Simulation summary

The reaction Si-O + HCl → Si-Cl + H-O of one molecule with one Si-O bond in SiO$_{2}$ (amorphous, low density) (at one 1.62 Å bond picked as typical, with the attacked Si bonded to 4 O, and the leaving O to 2 Si at an angle of 129° to the bond, at the transition state) was studied in r2SCAN+rVV10 (remark: the glass is a bond-switching model), where its imaginary wavenumber with the rest of the glass held still equals 151 cm-1, its distance from the attacked Si to the leaving O equals 1.83 Å, its distance from the attacked Si to the molecule's Cl equals 2.47 Å, its distance from the molecule's Cl to the transferred H equals 2.09 Å and its distance from the leaving O to the transferred H equals 1.01 Å.